DFT results

H ingress at the Si-terminated (011) face of IrSi (axes b < a < c, 1.3 H atoms/nm², from its most stable site on the surface to that up to 2.15 Å deep, no tunneling) was studied in r2SCAN+rVV10 + harmonic transition-state theory on rescaled rev-vdW-DF2 geometries and vibrations (remark: not checked against measurements), where its log₁₀ rate constant (s⁻¹) at 200 °C equals -2.9, its log₁₀ rate constant (s⁻¹) at 300 °C equals -0.2 and its log₁₀ rate constant (s⁻¹) at 400 °C equals 1.7. Within transition-state theory on ωB97M-V//PBE0-D3(BJ) with Lindemann falloff, the gas-phase reaction SiCl3OCH(CH2N(CH3)2)(CH3) → CH3CHCHN(CH3)CH3 + SiCl3OH (remark: this method missed its lab check on main-group rates) is found to have a log10 of the rate constant in s⁻¹ at 300 °C in 100 Pa of N$_{2}$ of -6.8. Within RPBE + harmonic transition-state theory on rescaled rev-vdW-DF2 geometries and vibrations, C diffusion into the Si-terminated (112) surface of tetragonal WSi$_{2}$ (1.2 C nm⁻², initial state: lowest-energy site ≤ 2.15 Å deep, final state: lowest-energy site 2.15–4.3 Å deep) (remark: not checked against measurements; the saddle leads to a state with a displaced host atom) is found to have a log₁₀ rate constant (s⁻¹) at 200 °C of -3.9, a log₁₀ rate constant (s⁻¹) at 300 °C of -0.9 and a log₁₀ rate constant (s⁻¹) at 400 °C of 1.2. The reaction Si-C + H2O → Si-OH + H-C of one molecule with one Si-C bond in amorphous SiBCN with 8% H (modelled as Si28B24N54C8H10) (at one 1.82 Å bond picked for a low transition state, with the attacked Si bonded to 3 N and 1 C, and the leaving C to 1 B and 2 Si at angles of 106° and 133° to the bond) was studied in transition-state theory on r2SCAN+rVV10 (remark: not checked against measurements; the glass is a bond-switching model; other bonds change too; this glass's gap and easiest reactions may be those of defects; may be several orders of magnitude too high; the attacked bond doesn't fully break; no tunnelling or back reaction), where its log10 rate coefficient (s⁻¹, molecule already at the bond, 25 °C) equals 1.9.